Simulation summary

[RPBE//r²SCAN+rVV10] Si(100)-(2×1), with one Cl on each dimer atom, etch step Cl2(g) → Cl (on the site's neighbour Si) + Cl (on the site's own Si), with the surface's Si-Si parted (the first reaction of Cl2 near the Si-O back bond of (*O)(*Si)(*SiCl)SiCl; O inserted in one of its back bonds), 1.18 nm² cell (remark: not checked against measurements): reactant adsorption energy (negative if bound) = 0.12 eV, reaction energy from separated reactants to product = -0.78 eV
[rev-vdW-DF2//r²SCAN+rVV10] α-cristobalite SiO2(101) with 4.9 F per nm², etch step (*O)2SiF2 + CH3F(g) → (*O)SiF3 + *OCH3 (CH3F breaking the Si-O back bond; once the site has reacted with 1 HF), 1.63 nm² cell (remark: not checked against measurements): reactant adsorption energy (negative if bound) = -0.24 eV, reaction energy from separated reactants to product = -0.29 eV, reaction energy from separated reactants to product at the most favorable site found = -0.41 eV
[rev-vdW-DF2//r²SCAN+rVV10] bare Ge(001)-2×1 surface, reaction BH3(g) → BH2* + H* (dissociative adsorption; BH2 goes to the Ge atom and H to the Si atom) at the two atoms of one dimer (bare Ge and bare Si), A = 2.56 nm² per surface cell (remark: not checked against measurements): adsorption energy before reaction (negative if bound) = -1.49 eV